* hydrogenated amorphous silicon nitride (SiN:H) with 20% H (modelled as Si44N62H26), reaction Si-N + H2 → Si-H + H-N of one molecule with one Si-N bond, at one 1.71 Å bond picked as typical, with the attacked Si bonded to 4 N, and the leaving N to 3 Si at angles of 111° and 131° to the bond: rev-vdW-DF2 on r2SCAN+rVV10 geometries (remark: not checked against measurements; the glass is a bond-switching model) energy of the molecule beside the bond before it reacts (relative to the free gas and the empty glass) 0.44 eV
* reactant complex of the gas-phase reaction Al(CH3CH(CH3)O)(CH3)2 + SiH3OH → Al(CH3CH(CH3)O)(OSiH3)(CH3) + CH4, singlet; second reactant: a molecular model of a lone silanol, in its smallest model; surface modeled: silica: ωB97M-V//ωB97X-D3(BJ) (remark: not checked against measurements) enthalpy at 298 K relative to the separated reactants -99.9 kJ/mol
* trisilylamine adsorbed on bare Mo(110), coverage 0.89 per nm², intact: r2SCAN+rVV10 (remark: partly dissociated, with a bond stretched by over 18%; at best metastable, as a reacted form is lower in r2SCAN+rVV10) shortest bond from adsorbate Si to surface Mo 2.52 Å, shortest bond from adsorbate N to surface Mo 2.27 Å, shortest bond from adsorbate H to surface Mo 1.81 Å, largest change in Si-H bond length on adsorption 0.279 Å, largest change in Si-N bond length on adsorption 0.087 Å
* fluorinated m-HfO2(-111) at a coverage of 18.3 F atoms nm⁻², O atom (bonded to H and C, and to Hf of the surface; donating an H bond to F) of intact adsorbed EtOH, coverage 0.76 per nm²: PBEsol ΔSCF on r2SCAN+rVV10 geometries (remark: not checked against measurements; the surface is metastable, as it has a lower form; a bond of the surface opens) core-level O 1s binding-energy shift (relative to O bonded to H and C in gaseous EtOH) 0.90 eV
* Cu (copper) in Fm-3m, cleavage along a (111) plane decorated with F interstitials, 4.52 F per nm² or 1 per 4 primitive cells of the plane, neutral cell, cut between atomic planes 2.06 Å apart: r2SCAN+rVV10 on r2SCAN geometries (remark: not checked against measurements) change in the relaxed work of separation per F atom (its segregation energy from the crystal to the new surface, negative if it embrittles) -3.29 eV, relative change in the relaxed work of separation (from the pure crystal's) -63.9 %, relaxed work of separation (both faces together) 1.343 J/m²
* amorphous In-Ga-Zn oxide (In:Ga:Zn = 3:1:2), Ga atom (bonded to 4 O at 1.82 to 1.91 Å), defect-free, quenched sample 1: LAK on r2SCAN geometries (remark: such values missed their lab check; a learned potential made the glass) quadrupole coupling C_Q of ⁷¹Ga 12.7 MHz
* 4H-silicon carbide in P6_3mc, oxygen interstitial defect complexed with a fluorine interstitial defect (O_i–F_i), 4H polytype, charge 0, spin 1/2, about Cs symmetry, nucleus: C with 4 Si at 1.89 to 1.91 Å, 2.79 Å from the atom with the most spin: PBEsol on HSE06 geometries (remark: this charge is never the stable one) isotropic ¹³C hyperfine coupling a 60.2 MHz, axial ¹³C hyperfine coupling b (A∥ = a + 2b) 8.90 MHz, net spin on the atom (in its Voronoi cell) 0.095 electrons
* gaseous GeEtCl3, name: trichloro(ethyl)germane: binary-encounter-Bethe (BEB) theory on Hartree-Fock orbitals with an ωB97M-V threshold (remark: not checked against measurements) electron-impact ionization rate coefficient (Maxwellian electrons, kT = 2 eV) 2.1e-16 m³/s, electron-impact ionization rate coefficient (Maxwellian electrons, kT = 3 eV) 2.3e-15 m³/s, electron-impact ionization rate coefficient (Maxwellian electrons, kT = 5 eV) 1.9e-14 m³/s, electron-impact ionization rate coefficient (Maxwellian electrons, kT = 10 eV) 1.1e-13 m³/s